Within DD-RSH-CAM, interstitial As in rhombohedral YOF (R-3m) is found to have a dNN(As–O) at q = +1 of 1.82 angstrom and a dNN(As–O) at q = -1 of 1.85 angstrom.
The As interstitial in magnesium aluminum oxide spinel (Fd-3m) was studied in r2SCAN, where its dNN(As–O) at q = +5 equals 1.81 angstrom, its dNN(As–O) at q = +3 equals 1.84 angstrom, its dNN(As–O) at q = +2 equals 1.78 angstrom, its dNN(As–O) at q = +1 equals 1.81 angstrom, its dNN(As–O) at q = 0 equals 1.77 angstrom and its dNN(As–O) at q = -1 equals 1.82 angstrom.
As on the Dy site in Dy2O3 (dysprosium(III) oxide) (Ia-3) (Wyckoff 8a site, 6-fold coordinated by O, mean neighbour distance 2.28 Å) was studied in HSE06, where its dNN(As–O) at q = +2 equals 1.88 angstrom, its off-centre displacement of the As atom at charge +2 equals 0.00 angstrom, its dNN(As–O) at q = 0 equals 1.86 angstrom, its off-centre displacement of the As atom at charge 0 equals 0.36 angstrom, its dNN(As–O) at q = -2 equals 2.11 angstrom and its off-centre displacement of the As atom at charge -2 equals 0.97 angstrom.
As on the Y site in Y3Al5O12 garnet was studied in HSE06, where its dNN(As–O) at q = +2 equals 1.87 angstrom, its off-centre displacement of the As atom at charge +2 equals 0.64 angstrom, its dNN(As–O) at q = 0 equals 1.91 angstrom and its off-centre displacement of the As atom at charge 0 equals 0.55 angstrom.